Compound  System  Method  Remark  Quadrupole coupling C_Q of ⁶⁷Zn [MHz]  Field-gradient asymmetry η
low-density a-InGaZnO<sub>4</sub> (ρ = 5.24 g/cm³)  Zn atom (bonded to 4 O; to 5 O without the defect; 2.65 Å from the defect) at an O vacancy holding one H (charge +1; as H on metal; the missing O was bonded to 2 Ga and 1 Zn; nearest metals Ga at 1.9 Å, Zn at 2.7 Å, Ga at 3.1 Å, Zn at 3.2 Å and Ga at 3.3 Å)  r2SCAN meta-GGA  such values missed their lab check; a learned potential made the glass  15.6  0.88